Simulation summary

When two GaSe-type InTe layers stacked antiparallel in the AbbA CbbC sequence (stacking written from the bottom layer up, anion sites capitalized) is calculated with rev-vdW-DF2 (remark: not checked against measurements), the rigid-layer shear (C) mode frequency is 13.9 cm-1 and the rigid-layer breathing mode frequency is 19.2 cm-1.